- amorphous InGaZnO4 cooled from the melt at 3 K/ps, Zn atom (bonded to 4 O; 3.22 Å from the defect) at an O vacancy holding one H (charge -1; as H on metal; the missing O was bonded to 2 In and 1 Ga; nearest metals Ga at 1.5 Å, In at 1.8 Å, In at 2.3 Å, Zn at 3.1 Å and Zn at 3.2 Å): DFT-r2SCAN (remark: such values missed their lab check; a learned potential made the glass; it may ionize in a larger cell; metals trap two of the electrons, and in HSE06 such forms are almost never as stable as charge +1) ⁶⁷Zn NQCC (C_Q) 43.0 MHz, electric-field-gradient (EFG) asymmetry η 0.50
- elementary step SiF3CH3* → CH3* + SiF3* over the Si termination of hexagonal MoSi2(10-11): rev-vdW-DF2 (remark: this method missed its lab check) energy barrier for the surface reaction from the adsorbed initial state 1.93 eV, transition-state energy relative to the gas-phase reactant 1.62 eV
- the gas-phase dissociative electron attachment e⁻ + Htriaz → (CH3)2CHNNNH + iPr⁻, parent molecule: 1,3-diisopropyltriazene: ωB97M-V//ωB97X-D3(BJ) (remark: not checked against measurements) thermodynamic energy threshold E_thr at 0 K 3.59 eV
- low-density amorphous SiO2, reaction Si-O + H2O → Si-OH + H-O of one molecule with one Si-O bond, TS structure for a 1.63 Å scissile bond chosen as representative, where the attacked silicon has 4 O ligands and the leaving oxygen binds 2 Si at 127° to the bond: r2SCAN+rVV10 (remark: the glass is a bond-switching model) Bader charge on the attacked Si atom 3.26 e, net atomic charge of the leaving O from Bader analysis -1.54 e, QTAIM charge of the molecule's O atom -1.42 e, Bader charge q(H) of the transferred atom 0.68 e
- the gas-phase dissociation FeCl2(CO)4⁺ → FeCl(CO)4⁺ + Cl: ωB97M-V//ωB97X-D3(BJ) (remark: not checked against measurements; a ground state's spin is unsure) dissociation energy at 0 K 1.72 eV
- baddeleyite-type hafnia, interstitial Fe atom, charge +2, spin 2, about Ci symmetry, nucleus: Fe with 4 O at 1.94 to 1.98 Å and 2 Hf at 2.54 Å, part of the defect and with the most spin: DD-PBE0 on HSE06 geometries (remark: transition-metal guests' couplings missed their lab check; the orbital term is left out, and may be large) isotropic ⁵⁷Fe hyperfine coupling constant A_iso -11.9 MHz, axial component T of the ⁵⁷Fe hyperfine tensor (A∥ = a_iso + 2T) -5.24 MHz
- wurtzite GaN alloyed with In at 33.3% of the cation sites, uniform switching path through layered-hexagonal, (0001) film, ε_biax = +1%, one quasirandom Ga32In16N48 cell: DFT (LDA) (remark: not checked against measurements) energy barrier to polarisation reversal, ΔE_b 475.4 meV per formula unit, energy difference between the reversed and initial states at fixed dopant positions 0.1 meV per formula unit, spontaneous polarisation along c, taken as half the switched charge 122.4 μC cm⁻²
- bond scission of adsorbed RuOF3 that gives RuF3* and O* on ruthenium (0001): r2SCAN+rVV10//rev-vdW-DF2 (remark: this method puts whole depositions too far uphill) ΔE_rxn (species adsorbed separately) -0.84 eV
- SiH4* → SiH3* + H* on Mo(110) precovered with 4.5 N(CH3)2/nm², A = 1.12 nm²: RPBE//rev-vdW-DF2 (remark: not checked against measurements; the layer rearranges into a higher form than its reference, and a lower one may exist; an adsorbed state may be short-lived; it may split as it lands) ΔE_rxn (species adsorbed separately) -0.98 eV
- the gas-phase dissociation CoCp(OH2) → Co(OH2) + Cp: r2SCAN-D4//ωB97X-D3(BJ) (remark: not checked against measurements) bond dissociation energy (BDE) at 0 K 3.32 eV
- the gas-phase ion-pair formation e⁻ + InH3(NH3) → InH2(NH3)⁺ + H⁻ + e⁻: r2SCAN-D4//ωB97X-D3(BJ) (remark: not checked against measurements) thermodynamic energy threshold E_thr at 0 K 8.08 eV
- amorphous Al2O3 with 7.2 OH per nm², reaction O-H* + SiMe3(NMe2) → O-SiMe3* + HNMe2 (first ligand exchange), 1.11 nm² cell: RPBE//r2SCAN+rVV10 (remark: r2SCAN+rVV10 missed its lab check on barriers; one patch of a glass that a learned potential made; the barrier may be largely the molecule's release from another site; the saddle may be that of another motion) forward reaction barrier from the adsorbed state 0.30 eV, transition-state energy relative to the separated reactants 0.78 eV, activation energy of the reverse reaction starting from the adsorbed products 1.28 eV, energetic span of the reaction path, desorption included (largest rise from any state to a later one) 0.88 eV